r2SCAN predicts that the (50-52) twin in WC-type TaN (remark: not checked against measurements) has a work of cleaving the perfect crystal on the boundary's planes of 6.26 J/m².
ωB97X-D3(BJ) gives gaseous MgBr (name: magnesium monobromide) a Mg-Br distance of 2.352 Å.
r2SCAN predicts that a Ga atom (bonded to 5 O; 2.37 Å from the defect) at interstitial H (charge -1; as a hydroxyl; nearest metals Ga at 2.4 Å, Zn at 2.5 Å, Ga at 3.1 Å, Ga at 3.6 Å and Zn at 3.6 Å) in amorphous InGaZnO4 of low density (5.24 g/cm³) (remark: such values missed their lab check; a learned potential made the glass; it may ionize in a larger cell; metals trap two of the electrons, and in HSE06 such forms are almost never as stable as charge +1; includes a lasting rearrangement of the glass; the sign means little, as η is near 1) has a quadrupole coupling C_Q of ⁷¹Ga of 10.5 MHz and a field-gradient asymmetry η of 0.90.
RPBE on r2SCAN geometries predicts that Cu interstitial migration in Ti (space group P63/mmc, #194) (remark: the same calculation in r2SCAN missed its lab check) has an energy of the highest saddle above the substitutional guest of 2.10 eV.